SCAN predicts that antiperovskite Co3SnC (FM ordering) has an electronic DOS in a window of about ±0.2 eV centered on the Fermi energy of 0.337 states/eV per atom, a spin polarisation of the electronic states near the Fermi level of -46.73 % and a largest single-site spin moment (m_max) of 1.015 Bohr magnetons.